Computed values

With GGA-PBEsol, we obtain for MoNbN2 (#156) a density of states within about 0.2 eV of the Fermi level of 0.590 states/eV per atom and a mean Fermi velocity of 3.199 10⁵ m/s.
Calculations on ordered Ta0.5Nb0.5C (#123) (biaxial ε_∥ = +1%, (110) plane) with optB88-vdW yield a density of states within about 0.2 eV of the Fermi level of 0.343 states/eV per atom and a mean Fermi velocity of 8.484 10⁵ m/s.
With GGA-PBEsol, we obtain for CrMn3Ge4 (R3) a density of states within about 0.2 eV of the Fermi level of 0.754 states/eV per atom, a spin polarisation near the Fermi level of 21.57 % and a largest spin moment on one atom of 2.047 μB.
With AM05, we obtain for NiFeSr2O6 (#123) a density of states within about 0.2 eV of the Fermi level of 0.603 states/eV per atom and a largest spin moment on one atom of 2.593 μB.
Calculations on RuFeCS (Pmn21) with GGA-PBE yield a density of states within about 0.2 eV of the Fermi level of 0.667 states/eV per atom, a spin polarisation near the Fermi level of -10.44 % and a largest spin moment on one atom of 0.729 μB.
With GGA-PBE, we obtain for Zr4CoAu (I422) (+3.6% shear strain between [100] and [001]) a density of states within about 0.2 eV of the Fermi level of 1.276 states/eV per atom, an energy relative to the unstrained cell of 1.875 meV/atom and a shear stress of 0.852 GPa.
With GGA-PBE, we obtain for WV2C3 (#139) (using the Ta2WC3 cell parameters) a density of states within about 0.2 eV of the Fermi level of 0.637 states/eV per atom.
Calculations on NbHfO4 (#115) (at a pressure of 5 GPa) with GGA-PBEsol yield a density of states within about 0.2 eV of the Fermi level of 0.645 states/eV per atom.
With revPBE+D3(BJ), we obtain for SnZnN2 (#46) (using the ZnGeN2 cell parameters) (remark: doubtful) a density of states within about 0.2 eV of the Fermi level of 0.095 states/eV per atom.
Calculations on PbSrO3 (#221) with GGA-PBEsol (remark: doubtful) yield a density of states within about 0.2 eV of the Fermi level of 0.083 states/eV per atom.
Calculations on half-Heusler MnIrSb (ε_[001] = +1.2%, uniaxial) with GGA-PBEsol yield a density of states within about 0.2 eV of the Fermi level of 0.439 states/eV per atom, a mean Fermi velocity of 4.241 10⁵ m/s, a spin polarisation near the Fermi level of 64.28 %, a largest spin moment on one atom of 3.209 μB, an energy relative to the unstrained cell of 0.900 meV/atom and a uniaxial stress, positive in tension of 1.285 GPa.
With MS2, we obtain for zinc-blende BiGa (ε_[001] = +0.8%, uniaxial) (remark: doubtful: the k-mesh, or the interpolation on it, may be too coarse) a density of states within about 0.2 eV of the Fermi level of 0.101 states/eV per atom.